- Zn2GaSbO6 (R3): DFT-r2SCAN (remark: signs depend on the cell's orientation) Pockels coefficient (r13) -0.80 pm/V, Pockels coefficient (r51) -0.51 pm/V, Pockels coefficient (r11) -0.32 pm/V, Pockels coefficient (r22) 0.22 pm/V, Pockels coefficient (r33) 0.14 pm/V, Pockels coefficient (r41) -0.06 pm/V
- Cu2ZnSiTe2S2 (C2): DFT-r2SCAN (remark: signs depend on the cell's orientation) Pockels coefficient (r12) -0.50 pm/V, Pockels coefficient (r61) -0.04 pm/V
- AgAuF6 (P312): DFT-r2SCAN (remark: signs depend on the cell's orientation) Pockels coefficient (r22) 30.5 pm/V, Pockels coefficient (r41) 0.71 pm/V
- Na2MgGeO4 (Pc): DFT-r2SCAN (remark: signs depend on the cell's orientation) Pockels coefficient (r11) -1.15 pm/V, Pockels coefficient (r31) 0.61 pm/V, Pockels coefficient (r53) 0.51 pm/V, Pockels coefficient (r62) 0.40 pm/V, Pockels coefficient (r21) 0.39 pm/V, Pockels coefficient (r51) 0.29 pm/V
- Mg4CdSe5 (P3m1): r2SCAN and r2SCAN+rVV10 (remark: signs depend on the cell's orientation) Pockels coefficient (r22) 0.83 pm/V, Pockels coefficient (r13) -0.45 pm/V, Pockels coefficient (r51) -0.39 pm/V, Pockels coefficient (r33) -0.32 pm/V
- Hg3Se2Cl2 (I213, #199): r2SCAN and r2SCAN+rVV10 (remark: signs depend on the cell's orientation) Pockels coefficient (r41) 2.34 pm/V
- ordered ZnSe0.75S0.25 (P-43m, #215): DFT-r2SCAN (remark: signs depend on the cell's orientation) Pockels coefficient (r41) 2.26 pm/V
- ordered Mg0.5Zn0.5S (Pna21, #33): DFT-r2SCAN (remark: signs depend on the cell's orientation) Pockels coefficient (r33) -0.42 pm/V, Pockels coefficient (r42) 0.35 pm/V, Pockels coefficient (r51) 0.31 pm/V, Pockels coefficient (r13) 0.30 pm/V, Pockels coefficient (r23) 0.28 pm/V